First-principles data

LDA run on AlN6Sc3Y2 (C2, No. 5), neutral nitrogen vacancy (V_N) (site 1 of 3), 48-atom simulation cell, with respect to the elemental phases (remark: doubtful: it includes the strain energy of another functional's geometry) finished: defect formation energy = 3.48 eV